Computed values

When a 2D form of CdSc2Se4 is calculated with DFT (r2SCAN), the calculated bandgap energy is 1.6 eV.